First-principles data

Crystal; System; Theory; Remark; NQCC C_Q for ¹⁷O [MHz]
non-crystalline InGaZnO4; "O atom (bonded to 2 In, 1 Ga and 1 Zn; 3.13 Å from the defect) at an O vacancy holding one H (charge +1; as H on metal; the missing O was bonded to 2 In and 1 Zn; nearest metals In at 2.0 Å, In at 2.2 Å, Zn at 2.6 Å, Ga at 3.4 Å and Ga at 3.6 Å)"; HSE06 on r2SCAN geometries; "such values missed their lab check; a learned potential made the glass; includes a lasting rearrangement of the glass; the sign means little, as η is near 1"; 3.32